| Formula | Space group | System | Method | Remark | Result |
|---|---|---|---|---|---|
| zinc-blende InP | F-43m | Os on In's site, in its lowest form at each charge | DFT-HSE06 | - | ε(+1/0) − E_VBM at ΔV/V = -1.5% (hydrostatic) 1.033 eV; ε(+1/0) − E_VBM at ΔV/V = +1.5% (hydrostatic) 1.055 eV; ε(+1/0) − E_VBM at -2% (001) biaxial strain, lowest-energy orientation 0.875 eV; ε(+1/0) − E_VBM at +2% (001) biaxial strain, lowest-energy orientation 0.869 eV; CTL (+1/0) from the valence band edge at -1% strain, [110] uniaxial loading, most favourable orientation 0.979 eV; CTL (+1/0) from the valence band edge at +1% strain, [110] uniaxial loading, most favourable orientation 0.973 eV |
| reaction Sc(MeCp)3* + H* → Sc(MeCp)2* + MeCpH* on Sc/Si-terminated ScSi(010) (axes c < a < b) | - | MeCpH: 1-methylcyclopentadiene | harmonic transition-state theory on optB88-vdW//rev-vdW-DF2 | the same calculation in rev-vdW-DF2 missed its lab check on barriers; an adsorbed state has a lower form, perhaps behind a barrier; the saddle is only one stage's, and another may be higher; DFT didn't follow the whole path | lg(k_f/s⁻¹) at 200 °C, site-normalised, unit coverages 0.6; lg(k_f/s⁻¹) at 300 °C, site-normalised, unit coverages 2.8; lg(k_f/s⁻¹) at 400 °C, site-normalised, unit coverages 4.3 |
| •Si≡O3 center with S added close to the SiO2/4H-SiC{0001} interface | - | 4.6 Å into a-SiO2 from interface 1, SiO2/4H-SiC(0001) (Si face) | DFT-r2SCAN | one site in one model; the site was built around H, so may be tight; a lower structure may be missing; not checked against measurements | passivation reaction energy (negative if exothermic) exchanging atoms with orthorhombic S8 (Fermi level at mid-gap of 4H-SiC) -0.68 eV; passivation reaction energy (negative if exothermic) from H2S, releasing H2 (Fermi level at mid-gap of 4H-SiC) -0.40 eV |
| polar o-ZrO2 co-doped on the cation sublattice with Mg (6.25%) and W (6.25%) | - | stress-free, one Zr28Mg2W2O64 SQS, monodomain, 1 = long axis, 3 = polarization direction with fluorite as the nonpolar reference | DFT (LDA) | not checked against measurements | e33 -1.82 C m⁻²; e31 -1.56 C m⁻²; e32 -1.68 C m⁻²; e15 -0.22 C m⁻²; e24 0.79 C m⁻² |
| zinc-blende SiC (3C, F-43m) with 6.25% Cd substitution on the Si sublattice (3.0×10²¹ dopants/cm³) | - | without spin-orbit coupling, periodic arrangement of neutral dopant atoms, undoped bulk r2SCAN cell dimensions | HSE06 on r²SCAN geometries | not checked against measurements; a negative gap means that bands overlap; its carriers are neither clearly free nor bound | calculated minimum filled-to-empty band gap E_gap of the doped material across the Brillouin-zone sampling points -0.376 eV |
| Cu | #225 | ordered alloy formed by replacing 1 out of every 16 Cu atoms with Zn, neutral Cu15Zn cell with Im-3m symmetry, [110] tension, lateral contraction and shears free to relax | DFT-r2SCAN | - | volume change at 8.8% tensile strain 1.5 %; volume change at 10% tensile strain 1.5 % |
| the reaction CH3CH(CH3)NCHCH3* → CH3CH(CH3)NCCH3* + H* on Ni/Si-terminated NiSi(010) (axes b < a < c) | - | - | harmonic transition-state theory on rev-vdW-DF2 | this method missed its lab check on barriers | lg(k_fwd/s⁻¹) at 200 °C 6.9; lg(k_fwd/s⁻¹) at 300 °C 8.1; lg(k_fwd/s⁻¹) at 400 °C 8.9; common logarithm of the rate constant of the back reaction in s⁻¹ per site, at 300 °C and unit coverages 6.5; log10 γ at 300 °C, γ = reaction probability per gas-surface collision 0.0 |
| reaction Al(C2H5)Cl* → AlCl* + C2H5* on Al/Cu-terminated η2-CuAl(001) (axes b < c < a) | - | - | rev-vdW-DF2 | this method puts whole depositions too far uphill | energy of reaction with all species adsorbed separately 0.00 eV |
| RuCp2 adsorbed on Al/Ru-terminated RuAl(110) | - | - | detailed balance with unit sticking on r²SCAN+rVV10//rev-vdW-DF2 | the same calculation in rev-vdW-DF2 missed its lab check on binding energies; the slab's lower magnetic state isn't used | log10 of the desorption rate constant in s⁻¹ at 200 °C 5.9; log10 of the desorption rate constant in s⁻¹ at 300 °C 7.7; log10 of the desorption rate constant in s⁻¹ at 400 °C 8.9 |
| vacancy-compensated Gd-doped Pca2₁ Hf0.75Zr0.25O2, Gd on 12.5% of cation sites and vacancies on 3.12% of O sites | - | 0 GPa, Hf21Zr7Gd4O62 quasirandom supercell, single configuration | DFT-HSE06 | not checked against measurements | isotropic aggregate bulk modulus, (K_V + K_R)/2 199 GPa; Hill shear modulus, G_H 91 GPa |
| trigonal FOY | - | nickel incorporated on the yttrium sublattice (NiY) | DD-RSH-CAM | this method missed its lab check on levels | zero-phonon energy for electron capture at a centre of charge 0 5.75 eV; reorganization energy for electron capture by the q = 0 defect 1.88 eV; mean energy of the phonons coupled to electron capture by a center of charge 0 71 meV; lower-bound Huang-Rhys factor for capture of an electron by the defect with charge 0 26.5; classical electron capture barrier ΔE_b (initial charge 0) 1.99 eV; emission peak energy for radiative electron capture in charge state 0 3.87 eV |
| first transition state (TS1) in the aqueous reaction of F⁻ with Si(OH)2F-OSiH3 (SiO2 model cluster, Si-O scission) | - | 4 further explicit waters, etchant at 1 mol/L, associative path; at this point: Si-F forms | B3LYP-D4/C-PCM | - | interatomic distance r(Si-O) for the bond to the departing group 1.632 angstrom; magnitude of the imaginary wavenumber 157 cm⁻¹; length of the partially formed Si-F bond 2.328 angstrom; angle between the forming bond and the leaving-group bond 81 ° |
| β-ZrF4(100) slab | - | reaction Zr(acnac)3* + F* → Zr vacancy + ZrF(acnac)3(g) (acnac = 4-iminopent-2-en-2-olate) at a top Zr atom (originally bonded to 6 F), 1.54 nm² slab cell | ωB97M-V//r²SCAN+rVV10 | not checked against measurements; a state may be metastable; crowded by its periodic images | desorption energy (E_des) of the etch product 3.59 eV |
| O vacancy at the 180° domain wall on (010) in polar orthorhombic (Pca2₁) Hf0.5Zr0.5O2 | - | with the tetragonal pattern kept and the polar layers in register, cations ordered in planes that alternate along c, at -1% biaxial strain across the polar axis, charge 0, defect at (0.25, 0.75, 0.25) of the non-polar parent's cell, 3-fold O site, one defect per 53 Å² of wall, wall moving with oxygen staying in its cation tetrahedron | PBEsol on r²SCAN+rVV10 geometries | not checked against measurements | domain-wall propagation barrier in the absence of the defect, at equal wall area 0.080 eV |
| fluorinated rutile SnO2(110), with 9.3 F per nm² | - | reaction Sn(N2H4)* + 4 F* → Sn vacancy + SnF4(N2H4)(g) at a top Sn atom (originally bonded to 5 O and 1 F), 1.29 nm² cell | RPBE//r²SCAN+rVV10 | not checked against measurements; a state may be metastable; sensitive to the slab's thickness | desorption energy (E_des) of the etch product 1.97 eV |
| one adsorbed In atom on an Ta(100) substrate | - | - | transition-state theory on PBEsol with r²SCAN+rVV10's prefactor | the same calculation in r2SCAN+rVV10 missed its lab check on barriers | site-to-site jump frequency per path along the easiest direction at 25 °C 0.0024 s⁻¹; site-to-site jump frequency per path along the easiest direction at 100 °C 2.6 s⁻¹; site-to-site jump frequency per path along the easiest direction at 250 °C 7700 s⁻¹; site-to-site jump frequency per path along the easiest direction at 400 °C 640000 s⁻¹ |